{"compound": "Ag solute at the Σ19 (116)/[1-10] symmetrical tilt grain boundary of bcc Mo", "system": "area per solute atom of 0.61 nm²", "method": "RPBE", "remark": "only its sign in r2SCAN was checked against measurements", "Rice-Wang change in the work of separation per solute atom (negative if embrittling) (solute left where the cleavage finds it) [eV]": -0.71}
{"compound": "H at the Σ11 (113)[1-10] symmetric tilt grain boundary in fcc Ir", "system": "one solute atom per 0.86 nm²", "method": "RPBE", "remark": "only its sign in r2SCAN was checked against measurements", "Rice-Wang change in the work of separation per solute atom (negative if embrittling) (solute left where the cleavage finds it) [eV]": -1.22}
{"compound": "Zr at the coincidence interface of Cu(111) with bcc Ta(110)", "system": "one solute atom per 0.78 nm², matched at 14:10 surface cells, rotated by 10.2°, Ta strained by 3.1% and -2.7%", "method": "PBEsol", "remark": "the same calculation in r2SCAN missed its lab check; an idealized interface, with no sites tried inside the Ta; the conductor would break within itself first", "Rice-Wang change in the work of separation per solute atom (negative if embrittling) (solute on the Cu fracture surface) [eV]": 0.14}
{"compound": "O interstitial solute at the Sigma 3 (111) symmetric tilt grain boundary with [1-10] tilt axis in CsCl-type RuAl", "system": "area per solute atom of 0.62 nm²", "method": "PBEsol", "remark": "not checked against measurements; the fracture surfaces are metastable", "Rice-Wang change in the work of separation per solute atom (negative if embrittling) (solute at its most stable site on either fracture surface) [eV]": -1.24}
{"compound": "Co at the Σ13 (510) symmetric tilt grain boundary about [001] in fcc Cu", "system": "area per solute atom of 0.98 nm²", "method": "PBEsol", "remark": "only its sign in r2SCAN was checked against measurements", "Rice-Wang change in the work of separation per solute atom (negative if embrittling) (solute at its most stable site on either fracture surface) [eV]": -0.24}
{"compound": "B substituting for Si at the metastable form of the coincidence interface of C54 TiSi2(001) with N-terminated wurtzite AlN(000-1)", "system": "one solute atom per 0.79 nm², matched at 4:9 surface cells, rotated by 0.1°, AlN strained by 2.5% and 1.9%, with a the shortest axis and c the longest", "method": "PBEsol", "remark": "the same calculation in r2SCAN missed its lab check; an idealized interface, with no sites tried inside the AlN; the clean interface may be only metastable; the conductor would break within itself first", "Rice-Wang change in the work of separation per solute atom (negative if embrittling) (solute on the TiSi2 fracture surface) [eV]": -0.27}
{"compound": "zirconium at the coincidence-lattice interface between the (001) faces of Mo and TiN", "system": "Γ = 1/0.79 atoms/nm², 8:9 interface supercell, twisted by 45°, TiN lattice strained -0.7% and -0.7%", "method": "PBEsol", "remark": "the same calculation in r2SCAN missed its lab check; an idealized interface, with no sites tried inside the TiN", "Rice-Wang change in the work of separation per solute atom (negative if embrittling) (solute on the Mo fracture surface) [eV]": 0.15}
{"compound": "interstitial B at the Σ9 (221)[1-10] symmetric tilt grain boundary in CsCl-type NiAl", "system": "one solute atom per 0.74 nm²", "method": "r2SCAN", "remark": "not checked against measurements; the cut leaves faces that lie above the crystal's plain ones", "Rice-Wang change in the work of separation per solute atom (negative if embrittling) (solute at its most stable site on either fracture surface) [eV]": -2.13, "change in the work of separation per area (solute at its most stable site on either fracture surface) [J/m²]": -0.46, "free-surface segregation energy from an interstitial site in bulk NiAl (negative if bound) (solute at its most stable site on either fracture surface) [eV]": -4.10}
{"compound": "C at the coincidence interface of Ru(0001) with Ti-terminated TiN(111)", "system": "one solute atom per 1.01 nm², matched at 16:13 surface cells, rotated by 13.9°, TiN strained by 0.3% and 0.3%", "method": "PBEsol", "remark": "the same calculation in r2SCAN missed its lab check; an idealized interface, with no sites tried inside the TiN; the conductor would break within itself first", "Rice-Wang change in the work of separation per solute atom (negative if embrittling) (solute on the Ru fracture surface) [eV]": 0.38}
{"compound": "Zn at the Cu(111)/TiN(111) coincidence interface with Ti-terminated TiN", "system": "Γ = 1/0.66 atoms/nm², 4:3 interface supercell, twisted by 30°, TiN lattice strained -2.4% and -2.4%", "method": "PBEsol", "remark": "the same calculation in r2SCAN missed its lab check; an idealized interface, with no sites tried inside the TiN; the conductor would break within itself first", "Rice-Wang change in the work of separation per solute atom (negative if embrittling) (solute on the TiN fracture surface) [eV]": 0.12}
{"compound": "interstitial C at the Σ5 (310)[001] symmetric tilt grain boundary in θ-CuAl2", "system": "area per solute atom of 0.91 nm²", "method": "PBEsol", "remark": "not checked against measurements", "Rice-Wang change in the work of separation per solute atom (negative if embrittling) (solute left where the cleavage finds it) [eV]": -0.39}
{"compound": "S substituting for Al at the coincidence interface of NiAl(110) with two sheets of graphene", "system": "one solute atom per 1.04 nm², matched at 9:20 surface cells, rotated by 30°, graphene strained by 0.8% and -1.2%", "method": "rev-vdW-DF2", "remark": "the same calculation in r2SCAN missed its lab check; an idealized interface, with no sites tried inside the graphene", "Rice-Wang change in the work of separation per solute atom (negative if embrittling) (solute on the NiAl fracture surface) [eV]": -0.03}